First-principles data

first-order saddle point on the gas-phase ligand-exchange pathway from Mo(CH₃)₂F₄ + Al(CH₃)₃ to Mo(CH₃)₃F₃ + Al(CH₃)₂F, S = 0 pathway by ωB97X-D3(BJ) -> Mo-F distance (breaking bond) 2.01 Å, Mo-F Mayer bond order (breaking bond) 0.48, Al-C distance (breaking bond) 2.02 Å, Al-C Mayer bond order (breaking bond) 0.85, Mo-C distance (forming bond) 3.14 Å, Mo-C Mayer bond order (forming bond) 0.23
MoF₆ + PH₃ → Mo(PH₂)F₅ + HF protolysis transition state in the gas phase, S = 0 pathway by ωB97X-D3(BJ) -> Mo-F distance (breaking bond) 2.15 Å, Mo-F Mayer bond order (breaking bond) 0.50, H-P distance (breaking bond) 1.60 Å, H-P Mayer bond order (breaking bond) 0.60, Mo-P distance (forming bond) 2.52 Å, Mo-P Mayer bond order (forming bond) 0.96